First-principles data

When a neutral cobalt-on-nickel antisite defect (Co_Ni) in Co5Ni2Al5 [No. 5] (36-atom cell, chemical potentials of the pure elements) is calculated with r²SCAN (remark: doubtful: it includes the strain energy of another functional's geometry), the ΔEf is 0.14 eV. When a neutral lutetium-on-barium antisite defect (Lu_Ba) in double perovskite Ba2LuIrO6 (30-atom cell, chemical potentials of the pure elements) is calculated with r²SCAN+rVV10 (remark: doubtful: it includes the strain energy of another functional's geometry), the ΔEf is -0.01 eV. We ran GGA-PBEsol on a neutral cadmium-on-tellurium antisite defect (Cd_Te) (site 1 of 3) in ordered Mg0.5Cd0.5S0.5Te0.5 [No. 156] (36-atom cell, chemical potentials of the pure elements) and found that its ΔEf is 2.64 eV. When a neutral palladium-site vacancy (V_Pd) (site 2 of 3) in Ba2Pd4ZnIn3 [No. 21] (30-atom cell, chemical potentials of the pure elements) is calculated with r²SCAN, the ΔEf is 1.04 eV.